First-principles data

At the DFT (PBE) level, the (001) surface of rock-salt ZrC (space group Fm-3m) (11.7 Å film) shows an average DOS within approximately ±0.2 eV of the Fermi level of 0.171 states/eV per atom. According to DFT (PBE), CoRu (space group P4/mmm) has a ρ_calc of 10.89 g/cm^3, a mean nearest-neighbour distance of 2.577 Å, an average nearest-neighbor distance around Co (CN = 12) of 2.584 Å and an average nearest-neighbor distance around Ru (CN = 12) of 2.584 Å. According to HSE06@PBE, a (010) slab of Ga3AlN2P2 (space group Cm) (8.8 Å thick layer) has an E_vac − E_VBM of 5.95 eV. According to DFT-LDA, a sheet of Fe3NiI4Br4 has a total magnetic moment per atom of 1.15 Bohr magnetons per atom. According to DFT (PBEsol), a (110) slab of HfWFe2 (space group P4/mmm) (8.5 Å thick layer) (remark: doubtful) has an average DOS within approximately ±0.2 eV of the Fermi level of 0.795 states/eV per atom, a near-E_F spin polarization of 29.36 % and a largest on-site spin moment of 1.066 μ_B. According to WC, In2GaAs2Sb (space group P3m1) has an average DOS within approximately ±0.2 eV of the Fermi level of 0.063 states/eV per atom. At the DFT (PBEsol) level, the (11-20) surface of Cd2SSe (space group P3m1) (6.3 Å film) shows a mean nearest-neighbour distance of 2.508 Å, an extent of the slab's atomic coordinates along the surface normal of 4.671 Å and a minimum interatomic distance of 2.448 Å. According to r2SCAN meta-GGA, a (11-20) slab of SrBi2O6 (space group P-31m) (11.1 Å thick layer) has a surface energy per unit area of 1.07 J/m². At the r2SCAN meta-GGA level, a neutral Si interstitial in TaSi4C5 (space group P3m1) (40-atom cell, chemical potentials of the pure elements) shows an energy of formation of 3.21 eV. According to DFT-LDA, a (010) slab of CdHg2Zn2Te5 (space group Cm) (6.6 Å thick layer) has an electron affinity χ of 4.01 eV. At the DFT (PBE) level, a (110) slab of LiRhAl2 (space group Fm-3m) (12.7 Å thick layer) (remark: doubtful: it includes the strain energy of another functional's geometry) shows a surface energy per unit area of 1.28 J/m². According to DFT (PBEsol), a Sn dopant on an In site (site 3 of 3) in In3AlPAs3 (space group P3m1) (1 of 12 replaced) has a calculated energy gap between occupied and unoccupied states of 0.000 eV. At the DFT (PBEsol) level, a (111) slab of diamond cubic elemental silicon (H-terminated 12.6 Å slab) shows an E_vac − E_VBM of 4.73 eV. At the HSE06 hybrid DFT level, an atomically thin sheet of Cr2I2ClBr3 (remark: doubtful: it includes the strain energy of another functional's geometry) shows a mixing energy relative to isostructural Cr2Cl3Br3 and Cr2I3Br3 sheets of 0.864 meV/atom. At the DFT (PBEsol) level, a neutral H interstitial defect in Si2GeO6 (space group C2) (36-atom simulation cell) (remark: doubtful) shows a largest on-site spin moment of 0.343 μ_B. At the LDA (VWN) level, an atomically thin sheet of HfSTe (space group P3m1) (1 layer thick) shows an average DOS within approximately ±0.2 eV of the Fermi level of 0.246 states/eV per atom.